Simulation summary

rev-vdW-DF2 gives Rh(PF3)2 adsorbed on Si-terminated MnP-type RhSi(011) (axes b < a < c) precovered with 12.6 Si per nm² (1.58 nm² cell) (remark: the search may have missed a lower arrangement of the layer) a shortest bond from adsorbate Rh to surface Si of 2.38 Å, a longest Rh-P bond length within the adsorbate of 2.24 Å and a F-P bond length within the adsorbate of 1.58 Å.